Computed values

SevenNet-0 (machine-learned potential) run on Au2RuY3 (#123) (remark: without LO-TO splitting) finished: top optical phonon = 175 cm⁻¹
DD-RSH-CAM run on AlGaBP3 (#20) finished: calculated smallest direct gap = 2.150 eV
r²SCAN run on Sn5Si2C (#156) finished: density of states within about 0.2 eV of the Fermi level = 0.179 states/eV per atom
LDA run on CuIr2Hf (#139) finished: calculated band gap = 0.00 eV
PET-OMat-S (machine-learned potential) run on B2PAs (#115), under 8 GPa pressure finished: volume = 12.2 Å³ per atom
PBEsol run on ZnPdLa2As2O2 (#115), +1.6% (110) biaxial strain finished: volume = 18.4 Å³ per atom
PET-MAD-S 1.6 (machine-learned potential) run on NbCu2Pt (P4/mmm) finished: elastic constant C44 = 47.73 GPa, Poisson's ratio (Hill average) = 0.413, longitudinal speed of sound in a polycrystal = 4.249 km/s, transverse speed of sound in a polycrystal = 1.639 km/s, elastic Debye temperature = 227.5 K
AM05 run on Sc3Se2S2 (C2/m), +3% biaxial strain in the (001) plane, other dimensions held finished: density of states within about 0.2 eV of the Fermi level = 0.336 states/eV per atom
HSE06 run on Cu4AuEr (#216), -2.4% (001) biaxial strain finished: net moment = 0.52 μB per atom
SevenNet-0 (machine-learned potential) run on Cu4AgNb (#216), at the lattice parameters of NbRuCu4 finished: lowest optical phonon at the zone centre (negative if imaginary) = 77.29 cm⁻¹
r²SCAN run on InGaAl4N4P2 (Cm) finished: energy of formation = -0.64 eV per atom
EAM (force field) run on Ag5Pt (#187) finished: lowest optical phonon at the zone centre (negative if imaginary) = 30.51 cm⁻¹